formula & symmetry & theory & result \\
\hline
Zr3ReIn2 & P4/mmm & r²SCAN & atomic volume 21 Å3/atom \\
ScTa$_{3}$C$_{4}$ & #221 & PBEsol & magnetization M 0.0 μ_B/atom \\
Ba$_{2}$LaInN & #63 & r²SCAN & mass per unit volume 5.35 g/cm³; energy above the lowest-energy combination of other phases 107 meV/atom; cohesive energy 3.80 eV atom⁻¹; electronic density of states at the Fermi level N(E$_{F}$) 0.96 per eV per atom \\
MgRh5Zn2B2 & P4/mbm & a learned potential, quasi-harmonic to first order, on a structure that the potential relaxed and DFT didn't & α$_{L}$ (directional avg., 300 K, ML potential) 11.2 10⁻⁶/K; average coefficient of linear thermal expansion between 300 and 1000 K from a machine-learned interatomic potential 12.1 10⁻⁶/K; thermodynamic Grüneisen parameter at 300 K computed with a machine-learned interatomic potential 2.10; MLIP-predicted isochoric thermal pressure coefficient at 300 K 6.10 MPa/K; a-axis CTE at 300 K (MLIP) 12.9 10⁻⁶/K; α$_{b}$ (300 K, MLIP) 12.9 10⁻⁶/K \\